According to a tunnelling model on r2SCAN (VASP, relaxed, spin orbit: False), the Si/amorphous Ti0.50Si0.50 interface (sample 9) with Sn in place of Si at site 2 of layer 2 (neighboring atoms: 2 Ti and 4 Si) has a log10 of the contact resistivity in Ω cm² of -9.34. At the PET-MAD (a learned potential) level, the Si hop along Si²⁺–O–Si³⁺ (across 18, ∠Si–O–Si = 144°) in model A of the SiO2/Si(001) interface at a strain of +3.5% shows an energy change in the hop of 0.164 eV and a migration barrier of 0.197 eV. According to HSE06 (VASP, on a learned potential's structure), an atom of germanium moving across linkage 25 (Si²⁺-O-Si⁴⁺, bond angle of 148 degrees) in model A of the interface between Si(001) and SiO2 has an energy change in the hop of 0.539 eV and a migration barrier of 1.87 eV. According to a tunnelling model on r2SCAN (VASP, relaxed), the Si/amorphous Ti0.50Si0.50 interface (sample 9) with In in place of Si at site 4 of layer 2 (neighboring atoms: 2 Ti and 4 Si) has a log10 of the contact resistivity in Ω cm² of -8.89. At the r2SCAN (VASP, relaxed, k points: 4) level, Al for Si in plane 5 (site 1, with 2 Ge and 2 Si as neighbours) at a contact of amorphous Ti0.50(Si,Ge)0.50 on Si0.5Ge0.5, sample 2 shows a segregation energy from the bulk of -0.314 eV, a shift of the electron barrier of 0.786 eV and a volume added by the dopant of 1.32 Å³. According to BEEF-vdW (VASP), oxygen on a monolayer of Hf on Sc(0001) has a O adsorption energy at 1/4 ML of -6.19 eV, a change in work function at 1/4 ML of -0.23 eV and a upright O vibration at 1/4 ML of 385 cm⁻¹. At the a tunnelling model on r2SCAN (our DFT code, on VASP's structure) level, substitutional Al on Si site 5 (1 Ti and 4 Si neighbours) in plane 1 of the a-Ti0.50Si0.50/Si contact (wide sample 6) shows a log10 of the contact resistivity in Ω cm² of -9.01. At the PET-MAD (a learned potential) level, P migration along the Si⁰–Si²⁺–O path at the Si(001)/SiO2 interface (model B, entry 20, Si–Si bond length 2.36 Å, Si–O–Si bond angle 142°) shows an energy change in the hop of 0.951 eV and a migration barrier of 1.60 eV. At the DFT-r2SCAN level, Sn_Ge on the film side of the a-Ni0.50(Si,Ge)0.50/Si0.5Ge0.5 interface (site 1, coordinated by 4 Ni and 2 Si, sample 2) shows a volume added by the dopant of 6.36 Å³, an energy left once the dopant is taken out of -0.0027 eV and a volume change left once the dopant is taken out, in size of 0.036 Å³. According to DFT-r2SCAN, the S-doped Cu Σ3(110) twist GB (interstitial site 1) has a segregation energy per defect of -0.709 eV, a boundary energy of 0.403 J/m², an excess volume of 0.841 Å and a specific resistance of 0.5366 fΩ m². At the PET-MAD (a learned potential, unrelaxed) level, S for Ge in plane 1 (site 4, with 2 Ti, 2 Ge and 1 Si as neighbours) at a contact of amorphous Ti0.50(Si,Ge)0.50 on Si0.5Ge0.5, sample 19 shows a segregation energy from the bulk of -1.66 eV. At the PET-MAD (a learned potential) level, B migration along the Si⁰–Si²⁺–O path at the Si(001)/SiO2 interface (model A, entry 55, Si–Si distance 2.37 Å, Si–O–Si angle 148°) shows a formation energy relative to the atom in crystalline Si of 3.71 eV and an energy change in the hop of -2.49 eV.